Simulation summary

formula, space group, theory, result
rhodium vanadium telluride RhVTe4, "Cm, no. 8", r2SCAN+rVV10, states at the Fermi level 0.49 per eV per atom
intermetallic MnFe, "P4/nmm, no. 129", DFT-r2SCAN, mean interband ε2 from 800 to 2500 nm 60
cesium thallium silver iodide CsTlAgI3, "P2_1/m, no. 11", r2SCAN+rVV10, "electrons per atom (filled shells, Cs 5p) 6.0; band centre from the valence band top (filled shells, Cs 5p) -7.84 eV; electrons per atom (filled shells, Tl 6s) 2.0; band centre from the valence band top (filled shells, Tl 6s) -3.92 eV; electrons per atom (filled shells, Tl 6p) 1.0; electrons per atom (filled shells, Ag 4d) 9.9"
Zr2ON2, "P1, no. 1", DFT-r2SCAN, mean Bader basin volume (Zr) 10.9 Å³; mean Bader basin volume (O) 13.6 Å³; mean Bader basin volume (N) 14.9 Å³
CmIr2, "Fd-3m, no. 227", DFT-r2SCAN, volume 18.2 Å³/atom
PtTi3N2, P63/mmc, DFT-r2SCAN, width of hyperbolic range 0.00 eV; mean interband ε2 from 800 to 2500 nm 51
intermetallic YMgPt2Ga4, "Amm2, no. 38", DFT-r2SCAN, states at the Fermi level 0.32 per eV per atom
lanthanum manganese carbide La2MnC2, "C2/m, no. 12", DFT-r2SCAN, elastic constant (C11) 146 GPa; elastic constant (C12) 46.1 GPa; elastic constant (C13) 47.3 GPa; elastic constant (C22) 187 GPa; elastic constant (C23) 37.2 GPa; elastic constant (C33) 123 GPa
C18H20N2O6S2, C2, r2SCAN+rVV10, mean Bader basin volume (C) 7.6 Å³; mean Bader basin volume (H) 5.4 Å³; mean Bader basin volume (O) 16.8 Å³; mean Bader basin volume (N) 10.8 Å³; mean Bader basin volume (S) 27.5 Å³
LiAgNp2O2Te2, "P-4m2, no. 115", DFT-r2SCAN, mean Bader charge (Li) 0.88 e; mean Bader charge (Ag) -0.03 e; mean Bader charge (Np) 2.00 e; mean Bader charge (O) -1.36 e; mean Bader charge (Te) -1.07 e
V4CrCo, P4/mmm, DFT-r2SCAN, shear modulus 69.6 GPa; Young's modulus 183 GPa; Poisson ratio 0.32; density 6.94 g/cm³; hydrostatic bulk modulus 167 GPa; universal anisotropy index 0.29
fergusonite lutetium niobate, -, DFT-r2SCAN, "electrons per atom (filled shells, Lu 5d) 1.1; band centre from the valence band top (filled shells, Lu 5d) -3.05 eV; electrons per atom (filled shells, Lu 4f) 14; band centre from the valence band top (filled shells, Lu 4f) -1.63 eV; electrons per atom (filled shells, Nb 4d) 2.5; band centre from the valence band top (filled shells, Nb 4d) -3.56 eV"
barium osmium silicide BaOs2Si2, "Fddd, no. 70", DFT-r2SCAN, absorption of a small sphere in water (400 to 700 nm) 13 μm²/μm³; absorption of a small sphere in water (700 to 1350 nm) 7.0 μm²/μm³
potassium protactinium plutonium selenide K2Pa2PuSe6, "C2/m, no. 12", DFT-HSE06, theoretical band gap 0.50 eV
L12 Pt3Ga, "Pm-3m, no. 221", DFT-r2SCAN, nearest neighbours (Pt–Ga) 2.76 Å; nearest neighbours (Pt–Pt) 2.76 Å
intermetallic Ni3In2Sn, "P6/mmm, no. 191", DFT-r2SCAN, "electrons per atom (filled shells, Ni 3d) 8.9; band centre from the Fermi level (filled shells, Ni 3d) -1.98 eV; electrons per atom (filled shells, In 5s) 1.2; band centre from the Fermi level (filled shells, In 5s) -6.09 eV; electrons per atom (filled shells, In 5p) 2.3; band centre from the Fermi level (filled shells, In 5p) -3.63 eV"